First-principles data

Task: estimate the TASK result for interstitial hydrogen near the interface between amorphous HfO2 and the underlying amorphous InGa3Zn2O8 (depth of 1.2 Å in amorphous InGa3Zn2O8 from interface 2, 1 O neighbor(s) in charge state +1, 2 Zn neighbor(s) in charge state -1) (remark: one site in one model; shallow levels aren't counted).
Answer: q for E_VBM ≤ E_F ≤ E_CBM in a-InGa3Zn2O8 1 e

Task: estimate the HSE06 hybrid DFT result for near-interface Hf_Ga plus H in an a-Al2O3/a-InGa3Zn2O8 stack (within non-crystalline InGa3Zn2O8, 2.2 Å from interface no. 1) (remark: one site in one model; shallow levels aren't counted).
Answer: q for E_VBM ≤ E_F ≤ E_CBM in a-InGa3Zn2O8 2 e